DFT results

Task: estimate the r2SCAN meta-GGA result for a nearest-neighbor Vac$_\text{Y}$–F$_\text{O}$ pair in cubic Y$_{2}$O$_{3}$ (charge -2, on the Y site with 6 O at 2.28 Å).
Answer: ⟨q$_{Bader}$⟩ over 2 O atoms at 3.4 Å from the defect centre -1.47 e, Bader charge on a single Y atom at 3.6 Å from the defect centre 2.19 e, ⟨q$_{Bader}$⟩ over 2 O atoms at 3.7 Å from the defect centre -1.47 e, Bader charge on a single Y atom at 3.8 Å from the defect centre 2.19 e, Bader charge on a single O atom at 3.9 Å from the defect centre -1.42 e and ⟨q$_{Bader}$⟩ over 2 Y atoms at 4.5 Å from the defect centre 2.19 e